Crystal; Space group; Functional; Lattice energy [kJ mol⁻¹]
tetraarsenic pentasulfide; P2_1/m; r²SCAN+rVV10; 140.8
mercurous azide; P2_1/c; r²SCAN+rVV10; 213.7